Calculated properties

aqueous [Ce(H2PO4)3(H2O)6] (tricapped trigonal prismatic, doublet, ligand bound by 3 phosphoryl O, protonated at phosphoryl O ×6; ligand, in any protonation state: phosphate) was studied in B3LYP-D4/C-PCM with no outer waters, where its shortest interatomic distance from Ce to the ligand's phosphoryl O equals 2.454 Å, its longest cerium–phosphoryl O bond length equals 2.501 Å, its shortest Ce–Ow bond distance equals 2.621 Å and its Ce–H2O bond length (max) equals 2.757 Å.